BF3 adsorbed on dried amorphous SiO2, with strained, exposed Si and 1.4 free OH per nm², coverage 0.69 per nm², intact
functional: r2SCAN+rVV10
remark: one small patch, and a learned potential made the glass; the surface is metastable, as it has a lower form; at best metastable, as a reacted form is lower in r2SCAN+rVV10
slab deformation energy: 0.49 eV
ΔE_def of the adsorbate: 1.20 eV
ΔE_int of the deformed adsorbate and slab: -2.48 eV
nonlocal dispersion component of E_ads: -0.24 eV
ΔE_ZPE on adsorption: 0.02 eV
highest adsorbate harmonic frequency: 1203 cm^-1

acetone adsorbed on Si(100)-(2×1), with one Cl on each dimer atom, coverage 0.85 × 10¹⁴ cm⁻², molecular state
functional: r2SCAN+rVV10
remark: at best metastable, as a reacted form is lower in r2SCAN+rVV10
slab deformation energy: 0.00 eV
ΔE_def of the adsorbate: 0.00 eV
ΔE_int of the deformed adsorbate and slab: -0.26 eV
nonlocal dispersion component of E_ads: -0.16 eV

WF6 adsorbed on the clean m-HfO2(001) surface, coverage 0.95 × 10¹⁴ cm⁻², molecular state
functional: r2SCAN+rVV10
remark: the surface is metastable, as it has a lower form; at best metastable, as a reacted form is lower in r2SCAN+rVV10; a bond of the surface opens
slab deformation energy: 6.46 eV
ΔE_def of the adsorbate: 6.13 eV
ΔE_int of the deformed adsorbate and slab: -16.31 eV
nonlocal dispersion component of E_ads: -0.57 eV

adsorbed HF on bare amorphous Al2O3, coverage 0.90 × 10¹⁴ cm⁻², molecular state
functional: r2SCAN+rVV10
remark: one small patch, and a learned potential made the glass; at best metastable, as a reacted form is lower in r2SCAN+rVV10
slab deformation energy: 0.44 eV
ΔE_def of the adsorbate: 0.20 eV
ΔE_int of the deformed adsorbate and slab: -1.64 eV
nonlocal dispersion component of E_ads: -0.12 eV
ΔE_ZPE on adsorption: 0.07 eV
highest adsorbate harmonic frequency: 2388 cm^-1

SiH3(NEt2) adsorbed on bare anatase TiO2(101), coverage 0.86 per nm², intact
functional: r2SCAN+rVV10
slab deformation energy: 0.29 eV
ΔE_def of the adsorbate: 0.37 eV
ΔE_int of the deformed adsorbate and slab: -1.68 eV
nonlocal dispersion component of E_ads: -0.51 eV